Calculated properties

We ran transition-state theory on optB88-vdW//r2SCAN+rVV10 on the reaction Ru(EtCp)2 → C14H17Ru* + H* (by C-H scission; Ru(EtCp)2 = bis(ethylcyclopentadienyl)ruthenium) at a full inhibitor layer of iodoethane (bound by EtI → C2H5* + I*; 2.7 per nm²), less one molecule per cell, on clean Cu(111) (1.48 nm² surface unit cell, gas-phase pressure of 10 Pa) (remark: not checked against measurements; an unconfirmed saddle; assumes that the H is carried off; with estimated vibrations) and found that its log10 of the net turnover frequency in s⁻¹ at 150 °C, neglecting competing reactions is 1.0, its log10 of the net turnover frequency in s⁻¹ at 250 °C, neglecting competing reactions is 0.8 and its log10 of the net turnover frequency in s⁻¹ at 350 °C, neglecting competing reactions is 0.6. We ran DFT (PBEsol) on randomly located oxygen interstitial defects (O_i) in tetragonal Al3Ti [I4/mmm] (D0₂₂-type, defect-to-lattice-site ratio 3.1:100) and found that its atomic RMSD from ideal lattice sites is 0.08 Å, its largest principal strain against the perfect crystal at equal volume (in any cell, uncertain by up to 2 points) is 0.7 %, its average number of aluminum atoms coordinating an interstitial is 2.9 and its average number of titanium atoms coordinating an interstitial is 2. When tetrakis(dimethylamido)titanium adsorbed on amorphous SiO2 film surface with an areal OH density of 4.1/nm² (1.45 nm² surface unit cell, gas-phase pressure of 10 Pa) is calculated with transition-state theory on optB88-vdW//r2SCAN+rVV10 (remark: not checked against measurements; one patch of a glass that a learned potential made; the slab has a lower form), the common logarithm of the fraction of sites occupied by the intact molecule at equilibrium at 250 °C, disregarding reactions is -2.8. When Ru_5 cluster on β-Si3N4(10-10) with 4.5 NH2 and 4.5 NH groups per nm² (without surface reaction) is calculated with r2SCAN+rVV10 (remark: this method missed its lab check; may include a change of the surface itself; an atom lies within the surface; a lower flat form between the capping groups may have been missed; rests on an intact structure that is metastable against reacting with the surface; the flat form isn't level), the energy of the heaped or upright form less the flat-lying form is -3.29 eV.